GGA-PBE run on trigonal AlScN₂ (space group P3m1), neutral Sc vacancy, 36-atom cell, μ_i = μ_i(pure element) finished: defect formation enthalpy ΔH_f = 9.57 eV
GGA-PBE run on cubic GeNiSi (110) (space group F4̄3m), 7.9 Å thick film finished: work function φ = 4.66 eV
rSCAN run on monoclinic Zr₂Hf₃S₁₀ (space group C2/m), 2D slab, number of layers: 1 finished: EA = 5.30 eV
r²SCAN run on rhombohedral Al₂Ru₄NbTi (space group R3̄m), neutral Ru antisite on the Ti site, supercell size: 32 atoms finished: mean outward NN displacement Δr around the defect = -0.020 angstrom, displacement d_max of the most displaced host atom = 0.021 angstrom
GGA-PBE run on orthorhombic NiGe (space group Pnma), (010) surface, 3.5 Å film finished: average distance from each atom to its closest neighbor = 2.390 angstrom, film thickness measured between the outermost atomic centers = 2.658 angstrom, smallest interatomic separation = 2.390 angstrom
LDA run on rhombohedral Ge₂SiN₄ (space group R3m) finished: ΔE_f = -0.70 eV/atom
GGA-PBE run on orthorhombic ZnMgO₂ (100) (space group Pmn2₁), 4.9 Å thick film finished: EA = 3.46 eV
PBE+D3 run on alpha-quartz germanium oxide (0001), 5.7 Å thick film finished: ionization potential = 8.07 eV
r²SCAN run on cubic InMgMn₆C₂ (space group Fm3̄m) (remark: doubtful) finished: bulk modulus B = 105 GPa
PW91 run on B1 indium(III) nitride (001), 7.0 Å thick film (remark: doubtful) finished: density of states N(E) averaged over approximately E_F ± 0.2 eV = 0.124 states/eV per atom
r²SCAN run on trigonal NaSbTe₂ (112̄0) (space group P3m1), 7.8 Å thick film (remark: doubtful: the cells may differ in a second way, such as a distortion that only some of them made, so their differences needn't come from the stated change) finished: ionization potential = 5.25 eV
SevenNet-0 (machine-learned potential) run on Au7Cu (space group C2/m), neutral Au vacancy (site 3 of 4), 24-atom cell, Au-rich finished: defect formation enthalpy ΔH_f = 0.43 eV
GGA-PBEsol run on α-germanium (111), slab thickness 6.5 Å, H-passivated finished: film thickness t between the outermost non-hydrogen atom centers = 4.002 angstrom, shortest distance between non-H atoms = 2.442 angstrom
GGA-PBEsol run on rhombohedral TaSiC₂ (112̄0) (space group R3m), 8.0 Å thick film finished: work function φ = 4.18 eV
PW91 run on α-cristobalite silicon dioxide (100) (space group P4₁2₁2), 7.6 Å thick film finished: ionization potential = 8.07 eV; vs measured: SiO2 (amorphous): ionisation energy = 9.4 eV
PET-OMat-S (machine-learned potential) run on ScInN2 (space group R-3m), neutral N vacancy (next to 6 Sc), 32-atom cell, from the pure elements finished: defect formation enthalpy ΔH_f = 3.86 eV